First-principles data

[r²SCAN] orthorhombic CdH2F4 (Fddd): mean Cd Bader volume = 13.3 Å3, mean H Bader volume = 0.8 Å3, mean F Bader volume = 14.1 Å3
[r²SCAN] tetragonal CuPt3Eu2Si4 (P-4m2): mean Eu Bader volume = 17.7 Å3, mean Pt Bader volume = 24.3 Å3, mean Cu Bader volume = 14.3 Å3, mean Si Bader volume = 13.2 Å3
[r²SCAN] tetragonal Co3PaP (I4mm): mean Pa Bader volume = 18.3 Å3, mean Co Bader volume = 11.8 Å3, mean P Bader volume = 13.8 Å3
[r²SCAN+rVV10] BaGaBi (P63mc): mean Ba Bader volume = 30.7 Å3, mean Ga Bader volume = 26.5 Å3, mean Bi Bader volume = 43.7 Å3
[r²SCAN] monoclinic NdHF10B2 (P2_1/m): mean Nd Bader volume = 15.3 Å3, mean B Bader volume = 1.0 Å3, mean H Bader volume = 0.9 Å3, mean F Bader volume = 14.9 Å3
[r²SCAN] cubic Cr4BeCuS8 (F-43m): mean Cu Bader volume = 13.2 Å3, mean Be Bader volume = 2.3 Å3, mean Cr Bader volume = 9.4 Å3, mean S Bader volume = 22.6 Å3
[r²SCAN] LaRh3Sb2 (C2/m): mean La Bader volume = 21.4 Å3, mean Rh Bader volume = 19.3 Å3, mean Sb Bader volume = 20.6 Å3
[r²SCAN] orthorhombic PdV2Ti (Ama2): mean Ti Bader volume = 10.9 Å3, mean V Bader volume = 12.9 Å3, mean Pd Bader volume = 21.9 Å3